DFT results

compound & case & functional & remark & result \\
\hline
bare Cu(110) & bis(ethylcyclopentadienyl)ruthenium adsorbed on a full inhibitor layer of (dimethylamino)trimethylsilane (bound by SiMe3(NMe2) → SiC5H14N* + ½ H2; 1.9 per nm²), 1.08 nm² cell & transition-state theory on optB88-vdW//r2SCAN+rVV10 & not checked against measurements; with estimated vibrations & E$_{a}$(molecular desorption, 250 °C) in the Arrhenius rate law 0.89 eV; log10 of the rate constant for non-dissociative desorption in s⁻¹ at 150 °C 7.6; log10 of the rate constant for non-dissociative desorption in s⁻¹ at 250 °C 9.7; log10 of the rate constant for non-dissociative desorption in s⁻¹ at 350 °C 11.0 \\
hydroxylated monoclinic HfO2(-111), with 2.3 terminal OH and 2.3 bridging OH per nm² & reaction O-H* + Ru(EtCp)2 → O-Ru(EtCp)* + EtCpH (Ru(EtCp)2 = bis(ethylcyclopentadienyl)ruthenium), 1.31 nm² cell, gas at 10 Pa & transition-state theory on ωB97M-V//r2SCAN+rVV10 & r2SCAN+rVV10 missed its lab check on sticking probabilities & Arrhenius activation energy for reaction from the adsorbed state (250 °C) 2.35 eV; log k (base 10, k in s⁻¹) for the surface reaction from the adsorbed state at 250 °C -9.9; log10 k$_{r}$ (reverse reaction, k$_{r}$ in s⁻¹) at 250 °C 8.2; log10 of the fraction of impinging molecules that react at 250 °C -17.2 \\
clean (0001) surface of ruthenium & RuO4 adsorbed on a full inhibitor layer of butyltrihydroxysilane (bound by Si(nBu)(OH)3 → SiC4H11O3* + ½ H2; 5.1 per nm²), simulation cell cross-section 1.57 nm² & transition-state theory on optB88-vdW//r2SCAN+rVV10 & not checked against measurements; the adsorbed precursor is ionized, so this holds only at about one per cell; with estimated vibrations & E$_{a}$(molecular desorption, 250 °C) in the Arrhenius rate law 0.83 eV; log10 of the rate constant for non-dissociative desorption in s⁻¹ at 150 °C 5.5; log10 of the rate constant for non-dissociative desorption in s⁻¹ at 250 °C 7.4; log10 of the rate constant for non-dissociative desorption in s⁻¹ at 350 °C 8.7 \\
clean (100) surface of TiN & reaction Ru(tmm)(CO)3 → Ru(tmm)(CO)2* + CO* (Ru(tmm)(CO)3 = tricarbonyl(trimethylenemethane)ruthenium) at a full inhibitor layer of diethyl disulfide (bound by Et2S2 → 2 C2H5S*; 2.8 per nm²), simulation cell cross-section 1.78 nm² & r2SCAN+rVV10 & not checked against measurements & ΔE$_{TS}$ (vs. separated reactants) 1.97 eV; E$_{TS}$(inhibited) − E$_{TS}$(uninhibited), each at its best site 2.74 eV; reaction energy from the separated reactants to the adsorbed products 0.75 eV \\